HSE06//r²SCAN+rVV10 gives the removal of one surface atom as H2O(g) on SnO<sub>2</sub>(110) (rutile, fluorinated, initial terminal F: 4.7 nm⁻², initial bridging F: 4.7 nm⁻², HF adsorbed: 6.2 nm⁻²) (1.29 nm^2 surface supercell) (remark: not checked against measurements; a rebuilt layer, which a real surface needn't reach; an upper bound; sensitive to the slab's thickness) a ΔE<sub>removal</sub> at the most favorable site found, with any ligands drawn from the surface of 1.44 eV.
r²SCAN+rVV10 gives the removal of one surface atom as GaF3(g) on originally adsorbate-free amorphous InGaZnO<sub>4</sub> following an uptake of 12.0 HF per nm² (1.16 nm^2 surface supercell) (remark: not checked against measurements; a rebuilt layer, which a real surface needn't reach; an upper bound; one patch of a glass that a learned potential made) a ΔE<sub>removal</sub> at the most favorable site found, with any ligands drawn from the surface of 4.12 eV.
RPBE//r²SCAN+rVV10 gives the removal of one surface atom as AlCl(g) on initially clean Al(100) after adsorption of 3.1 Cl atoms per nm² (1.27 nm^2 surface supercell) (remark: not checked against measurements; a rebuilt layer, which a real surface needn't reach; an upper bound) a ΔE<sub>removal</sub> at the most favorable site found, with any ligands drawn from the surface of 1.48 eV.
r²SCAN+rVV10 predicts that the removal of one surface atom as Ag(g) on initially clean Ag(100) after adsorption of 9.0 Br atoms per nm² (1.33 nm^2 surface supercell) (remark: not checked against measurements; a rebuilt layer, which a real surface needn't reach; an upper bound) has a ΔE<sub>removal</sub> at the most favorable site found, with any ligands drawn from the surface of 3.97 eV.
HSE06//r²SCAN+rVV10 gives the removal of one surface atom as AlBr3(g) on formerly bare AlN(10-10) after exchanging 1.1 N per nm² for Br at 3 Br per N (0.93 nm^2 surface supercell) (remark: not checked against measurements; an upper bound) a ΔE<sub>removal</sub> at the most favorable site found, with any ligands drawn from the surface of 6.36 eV.
r²SCAN+rVV10 gives the removal of one surface atom as MoCl4(g) on initially clean Mo(110) after adsorption of 14.3 Cl atoms per nm² (0.84 nm^2 surface supercell) (remark: not checked against measurements; a rebuilt layer, which a real surface needn't reach; an upper bound) a ΔE<sub>removal</sub> at the most favorable site found, with any ligands drawn from the surface of -0.03 eV.
rev-vdW-DF2//r²SCAN+rVV10 predicts that the removal of one surface atom as SiCl(g) on Si<sub>0.5</sub>Ge<sub>0.5</sub>(100)-(2×1) precovered with 1 ML Cl (one per dimer atom), after adsorptive uptake of 0.8 O/nm² (1.23 nm^2 surface supercell) (remark: not checked against measurements; a rebuilt layer, which a real surface needn't reach; an upper bound; one random arrangement of the alloy) has a ΔE<sub>removal</sub> at the most favorable site found, with any ligands drawn from the surface of 5.05 eV.
HSE06//r²SCAN+rVV10 gives the removal of one surface atom as H2O(g) on initially bare HfO<sub>2</sub>(-111) (monoclinic phase) + 5.3 HCl/nm² adsorbed (1.31 nm^2 surface supercell) (remark: not checked against measurements; a rebuilt layer, which a real surface needn't reach; an upper bound) a ΔE<sub>removal</sub> at the most favorable site found, with any ligands drawn from the surface of 0.97 eV.
r²SCAN+rVV10 gives the removal of one surface atom as InCl3(g) on Cl/InP(110) with 4.1 Cl atoms nm⁻² adsorbed on the originally clean surface (1.47 nm^2 surface supercell) (remark: not checked against measurements; a rebuilt layer, which a real surface needn't reach; an upper bound) a ΔE<sub>removal</sub> at the most favorable site found, with any ligands drawn from the surface of 4.29 eV.
r²SCAN+rVV10 gives the removal of one surface atom as NH3(g) on rearranged configuration of a-Si<sub>3</sub>N<sub>4</sub> with surface NH<sub>2</sub> and NH after HF adsorption at 1.7 molecules/nm² (1.16 nm^2 surface supercell) (remark: not checked against measurements; a rebuilt layer, which a real surface needn't reach; an upper bound; one patch of a glass that a learned potential made) a ΔE<sub>removal</sub> at the most favorable site found, with any ligands drawn from the surface of 1.87 eV.
RPBE//r²SCAN+rVV10 predicts that the removal of one surface atom as ZnF2(g) on reconstructed fluorinated wurtzite ZnO(10-10) surface bearing F, after adsorption of 6.0 HF molecules per nm² (1.34 nm^2 surface supercell) (remark: not checked against measurements; a rebuilt layer, which a real surface needn't reach; an upper bound) has a ΔE<sub>removal</sub> at the most favorable site found, with any ligands drawn from the surface of 1.47 eV.
r²SCAN+rVV10 gives the removal of one surface atom as SiH2(g) on 4H-SiC(0001), with one H on each top Si atom, after adsorbing 6.1 H per nm² (0.98 nm² cell) (remark: not checked against measurements; a rebuilt layer, which a real surface needn't reach; an upper bound; on the hexagonally stacked one of this polytype's two terraces) a ΔE<sub>removal</sub> at the most favorable site found, with any ligands drawn from the surface of 4.22 eV.
RPBE//r²SCAN+rVV10 gives the removal of one surface atom as CF4(g) on clean C(100)-(2×1) surface of diamond, with symmetric dimers, after uptake of 7.9 F atoms/nm² (1.01 nm^2 surface supercell) (remark: not checked against measurements; an upper bound; r2SCAN+rVV10's magnetism here may be an artefact) a ΔE<sub>removal</sub> at the most favorable site found, with any ligands drawn from the surface of 7.60 eV.
r²SCAN+rVV10 gives the removal of one surface atom as GeH4(g) on H-covered Ge(100) at 12.5 H atoms/nm², starting from the clean p(2×2) buckled-dimer surface (1.28 nm^2 surface supercell) (remark: not checked against measurements; a rebuilt layer, which a real surface needn't reach; an upper bound) a ΔE<sub>removal</sub> at the most favorable site found, with any ligands drawn from the surface of 1.20 eV.
RPBE//r²SCAN+rVV10 gives the removal of one surface atom as W(g) on initially clean W(110) after adsorption of 10.6 H atoms per nm² (0.85 nm^2 surface supercell) (remark: not checked against measurements; an upper bound) a ΔE<sub>removal</sub> at the most favorable site found, with any ligands drawn from the surface of 8.93 eV.
r²SCAN+rVV10 gives the removal of one surface atom as CoF3(g) on initially bare CoSi2(111), ending in a Si-Co-Si trilayer, after adsorbing 24.6 F per nm² (1.10 nm^2 surface supercell) (remark: not checked against measurements; a rebuilt layer, which a real surface needn't reach; an upper bound) a ΔE<sub>removal</sub> at the most favorable site found, with any ligands drawn from the surface of 7.82 eV.
r²SCAN+rVV10 predicts that the removal of one surface atom as Ni(g) on initially clean Ni(111) after adsorption of 9.6 H atoms per nm² (0.62 nm^2 surface supercell) (remark: not checked against measurements; an upper bound; its electronic state is in doubt) has a ΔE<sub>removal</sub> at the most favorable site found, with any ligands drawn from the surface of 6.18 eV.
rev-vdW-DF2//r²SCAN+rVV10 predicts that the removal of one surface atom as SiF(g) on Si(100)-(2×1), with one Cl on each dimer atom, after replacing 6.8 Cl per nm² by F (1.18 nm² cell) (remark: not checked against measurements; an upper bound) has a ΔE<sub>removal</sub> at the most favorable site found, with any ligands drawn from the surface of 5.54 eV.
RPBE//r²SCAN+rVV10 predicts that the removal of one surface atom as H2O(g) on rutile-type TiO<sub>2</sub>(110) slab with 2.6 HCl per nm² adsorbed on its originally bare surface (1.15 nm^2 surface supercell) (remark: not checked against measurements; an upper bound; sensitive to the slab's thickness) has a ΔE<sub>removal</sub> at the most favorable site found, with any ligands drawn from the surface of 1.08 eV.
RPBE//r²SCAN+rVV10 gives the removal of one surface atom as Ni(g) on I/NiAl(110) with 1.1 I atoms nm⁻² adsorbed on the originally clean surface (0.92 nm^2 surface supercell) (remark: not checked against measurements; an upper bound) a ΔE<sub>removal</sub> at the most favorable site found, with any ligands drawn from the surface of 4.93 eV.
rev-vdW-DF2//r²SCAN+rVV10 gives the removal of one surface atom as H2O(g) on hydroxylated α-cristobalite SiO<sub>2</sub>(101) with 4.9 single silanols per nm², after adsorption of 1.2 HF per nm² (1.63 nm^2 surface supercell) (remark: not checked against measurements; an upper bound) a ΔE<sub>removal</sub> at the most favorable site found, with any ligands drawn from the surface of 0.67 eV.
rev-vdW-DF2//r²SCAN+rVV10 gives the removal of one surface atom as IrBr2(g) on initially clean Ir(111) after adsorption of 11.8 Br atoms per nm² (0.76 nm^2 surface supercell) (remark: not checked against measurements; a rebuilt layer, which a real surface needn't reach; an upper bound) a ΔE<sub>removal</sub> at the most favorable site found, with any ligands drawn from the surface of 3.33 eV.
HSE06//r²SCAN+rVV10 gives the removal of one surface atom as MoCl5(g) on monolayer MoS<sub>2</sub> + 11.5 Cl/nm² adsorbed (1.40 nm^2 surface supercell) (remark: not checked against measurements; a rebuilt layer, which a real surface needn't reach; an upper bound) a ΔE<sub>removal</sub> at the most favorable site found, with any ligands drawn from the surface of -0.26 eV.
RPBE//r²SCAN+rVV10 gives the removal of one surface atom as ZrCl4(g) on hydroxylated monoclinic ZrO<sub>2</sub>(-111) with 4.5×10¹⁴ bridging OH/cm², after adsorbing 6.0×10¹⁴ HCl/cm² (1.33 nm^2 surface supercell) (remark: not checked against measurements; a rebuilt layer, which a real surface needn't reach; an upper bound) a ΔE<sub>removal</sub> at the most favorable site found, with any ligands drawn from the surface of 2.10 eV.